Simulation summary

AlGaAsSb (Pmc2<sub>1</sub>, #26); DFT-HSE06; theoretical energy gap: 0.86 eV
Zr4Au4AlGa3 (P-43m); DFT-PBEsol; theoretical energy gap: 0.56 eV
VRu<sub>2</sub>O<sub>6</sub> (P4<sub>2</sub>/mnm, #136); PBEsol+DMFT; theoretical energy gap: 0.00 eV
PtSnTi<sub>2</sub>S<sub>8</sub> (P3m1, #156), -0.8% (0001) biaxial strain; DFT-HSE06; theoretical energy gap: 0.96 eV
Sc2MnMoO6 (R3); DFT-r2SCAN; theoretical energy gap: 0.00 eV
MnPdP (P4/nmm); DFT-PBEsol; theoretical energy gap: 0.00 eV
NiCu<sub>3</sub>Te<sub>4</sub> (P-43m, #215); DFT-HSE06; theoretical energy gap: 0.00 eV
LaAg<sub>2</sub>SbTe<sub>3</sub>S (Pm, #6), same cell size and shape as Na<sub>2</sub>LaSbTe<sub>3</sub>S; GW (G0W0@r²SCAN); theoretical energy gap: 0.98 eV